ωB97M-V/SMD//B3LYP-D4 with 12 explicit outer waters gives the aqueous half-reaction [Mn(OH)3(H2O)3] + e⁻ ⇌ [Mn(OH)3(H2O)2]⁻ + H2O (remark: the method's mean absolute error on like measurements is 0.19 V) a standard electrode potential vs SHE of 0.11 V.